DFT results

* vertical zirconium trisulfide/phosphorene heterostructure of monolayers: r²SCAN+rVV10 binding energy 17.13 meV/Å², spacing 3.442 Å, interface dipole -0.075 eV
* vertical gallium telluride/bismuth telluride heterostructure of monolayers: r²SCAN+rVV10 binding energy 12.82 meV/Å², spacing 3.718 Å, interface dipole -0.071 eV
* vertical In2Se3-tet/platinum disulfide heterostructure of monolayers: r²SCAN+rVV10 binding energy 13.05 meV/Å², spacing 3.432 Å, interface dipole -0.078 eV
* PdS2 on GaSe: r²SCAN+rVV10 binding energy 13.72 meV/Å², spacing 3.365 Å, interface dipole 0.013 eV
* vertical WSTe/zirconium disulfide heterostructure of monolayers: r²SCAN+rVV10 (remark: unreliable, as it has next to no gap) binding energy 16.89 meV/Å², spacing 3.582 Å, interface dipole -0.683 eV
* vertical ZrSSe/zirconium diselenide heterostructure of monolayers: r²SCAN+rVV10 binding energy 13.85 meV/Å², spacing 3.401 Å, interface dipole 0.001 eV
* vertical ZnPS₃/tungsten diselenide heterostructure of monolayers: r²SCAN+rVV10 binding energy 15.64 meV/Å², spacing 3.546 Å, interface dipole -0.03 eV
* vertical W₀.₂₅Mo₀.₇₅S₂/hafnium diselenide heterostructure of monolayers: r²SCAN+rVV10 binding energy 15.60 meV/Å², spacing 3.43 Å, interface dipole 0.005 eV
* vertical tungsten disulfide/MoSi₂N₄ heterostructure of monolayers: r²SCAN+rVV10 binding energy 19.58 meV/Å², spacing 3.297 Å, interface dipole 0.121 eV
* PbI2 on phosphorene: r²SCAN+rVV10 binding energy 12.25 meV/Å², spacing 3.634 Å, interface dipole -0.085 eV
* ZrSeS on Mo0.25W0.75Se2: r²SCAN+rVV10 binding energy 15.62 meV/Å², spacing 3.396 Å, interface dipole 0.094 eV
* vertical platinum disulfide/PtTeSe heterostructure of monolayers: r²SCAN+rVV10 binding energy 15.02 meV/Å², spacing 3.335 Å, interface dipole -0.033 eV
* vertical GeBi₂Te₄/Sb₂Te₂Se heterostructure of monolayers: r²SCAN+rVV10 binding energy 15.35 meV/Å², spacing 3.574 Å, interface dipole -0.015 eV
* vertical hafnium disulfide/MoSSe heterostructure of monolayers: r²SCAN+rVV10 binding energy 15.70 meV/Å², spacing 3.431 Å, interface dipole 0.057 eV
* vertical PtSTe/WSi₂N₄ heterostructure of monolayers: r²SCAN+rVV10 binding energy 16.76 meV/Å², spacing 3.655 Å, interface dipole 0.16 eV
* vertical tellurium dioxide/hafnium nitride bromide heterostructure of monolayers: r²SCAN+rVV10 binding energy 14.46 meV/Å², spacing 3.156 Å, interface dipole 0.028 eV
* vertical hafnium nitride iodide/In2Se3-tet heterostructure of monolayers: r²SCAN+rVV10 binding energy 13.47 meV/Å², spacing 3.669 Å, interface dipole -0.074 eV
* vertical PbFI/tungsten disulfide heterostructure of monolayers: r²SCAN+rVV10 binding energy 13.04 meV/Å², spacing 3.599 Å, interface dipole -0.096 eV
* ZrSSe on SiH: r²SCAN+rVV10 (remark: unreliable, as it has next to no gap) binding energy 8.68 meV/Å², spacing 2.743 Å, interface dipole 0.075 eV
* vertical MoSi₂N₄/gallium(II) sulfide heterostructure of monolayers: r²SCAN+rVV10 binding energy 16.48 meV/Å², spacing 3.334 Å, interface dipole -0.071 eV
* vertical PbFI/WSi₂N₄ heterostructure of monolayers: r²SCAN+rVV10 binding energy 14.31 meV/Å², spacing 3.546 Å, interface dipole 0.029 eV
* vertical tungsten sulfoselenide/W₀.₂₅Mo₀.₇₅Te₂ heterostructure of monolayers: r²SCAN+rVV10 binding energy 17.47 meV/Å², spacing 3.649 Å, interface dipole 0.089 eV
* vertical gallium selenide/gallium telluride heterostructure of monolayers: r²SCAN+rVV10 binding energy 11.72 meV/Å², spacing 3.684 Å, interface dipole -0.003 eV
* ZrNI on In2Se3-oct: r²SCAN+rVV10 (remark: unreliable, as it has next to no gap) binding energy 14.23 meV/Å², spacing 3.638 Å